First-principles data

At the r2SCAN level, Nb6Cr5Fe intermetallic (Immm, #71) shows a magnetic moment of 0.23 μ_B/atom. At the r2SCAN level, K3NaTc2O8 (C2/m) shows a magnetic moment of 0.00 μ_B/atom. According to r²SCAN+rVV10, C8H8CuN10O4 (P21/c) has a magnetic moment of 0.03 μ_B/atom. At the r²SCAN+U level, RbAgNpBr6 (rubidium silver neptunium bromide) (P-31c, #163) shows a magnetic moment of 0.33 μ_B/atom. At the r2SCAN level, RaN2 (C2/c) shows a magnetic moment of 0.00 μ_B/atom. At the r2SCAN level, Zr2MnB2 (zirconium manganese boride) (P4/mbm, #127) shows a magnetic moment of 0.00 μ_B/atom. According to r²SCAN+U+rVV10, CsAg2MnCl6 (cesium silver manganese chloride) (P-1, #2) has a magnetic moment of 0.00 μ_B/atom. At the r²SCAN+U level, GaV2O4 (gallium vanadium oxide) (I4_1/amd, #141) shows a magnetic moment of 0.00 μ_B/atom. According to r2SCAN, Fe5Al6 intermetallic (Immm, #71) has a magnetic moment of 0.00 μ_B/atom. According to r2SCAN, OsSrTeO6 (P312, #149) has a magnetic moment of 0.00 μ_B/atom. At the r2SCAN level, CsUTeO6 (Imma) shows a magnetic moment of 0.00 μ_B/atom. At the r²SCAN+U level, CeCl2F (C2/c, #15) shows a magnetic moment of 0.00 μ_B/atom. According to r²SCAN+U, LuTiF6 (lutetium titanium fluoride) (Immm, #71) has a magnetic moment of 0.12 μ_B/atom. According to r2SCAN, Mn2Zn intermetallic (Cmcm, #63) has a magnetic moment of 0.00 μ_B/atom. According to r2SCAN, Mo6Co6C (molybdenum cobalt carbide) (Fd-3m, #227) has a magnetic moment of 0.73 μ_B/atom. At the r2SCAN level, Ba3Cr2S6 (R-3c) shows a magnetic moment of 0.00 μ_B/atom. At the r2SCAN level, Ti6Rh5Pt intermetallic (Immm, #71) shows a magnetic moment of 0.00 μ_B/atom. According to r2SCAN, Ta3V2W3 intermetallic (Immm, #71) has a magnetic moment of 0.00 μ_B/atom. According to r2SCAN, Ni6RhZn intermetallic (Fmmm, #69) has a magnetic moment of 0.57 μ_B/atom. At the r2SCAN level, NiPt2Zn intermetallic (P4/mmm, #123) shows a magnetic moment of 0.30 μ_B/atom. At the r2SCAN level, CuBaPo2O7 (Ama2, #40) shows a magnetic moment of 0.00 μ_B/atom. According to r²SCAN+U, Cu2O5Se (C2/m, #12) has a magnetic moment of 0.00 μ_B/atom. At the r²SCAN+rVV10 level, NaGaPaCl6 (sodium gallium protactinium chloride) (P-31c, #163) shows a magnetic moment of 0.11 μ_B/atom. According to r2SCAN, Gd5Y3O12 (gadolinium yttrium oxide) (I2_12_12_1, #24) has a magnetic moment of 0.35 μ_B/atom. According to r2SCAN, Gd(OH)2Cl (P21/m) has a magnetic moment of 0.00 μ_B/atom. According to r²SCAN+U, Ag2NiNpO6 (silver nickel neptunium oxide) (R-3, #148) has a magnetic moment of 0.10 μ_B/atom. At the r²SCAN+U level, Bi2InCrO6 (bismuth indium chromium oxide) (P2_1/c, #14) shows a magnetic moment of 0.30 μ_B/atom. According to r²SCAN+U, MnInPaO6 (manganese indium protactinium oxide) (P312, #149) has a magnetic moment of 0.00 μ_B/atom. According to r²SCAN+U, CsNpCl6 (cesium neptunium chloride) (R-3m, #166) has a magnetic moment of 0.00 μ_B/atom. According to r²SCAN+rVV10, RbCeMnTe3 (rubidium cerium manganese telluride) (Cmcm, #63) has a magnetic moment of 0.00 μ_B/atom. According to r²SCAN+U, Cs2InNpBr6 (cesium indium neptunium bromide) (Pmmn, #59) has a magnetic moment of 0.40 μ_B/atom. According to r²SCAN+U, Rb2FeF5 (rubidium iron fluoride) (Pnma, #62) has a magnetic moment of 0.00 μ_B/atom.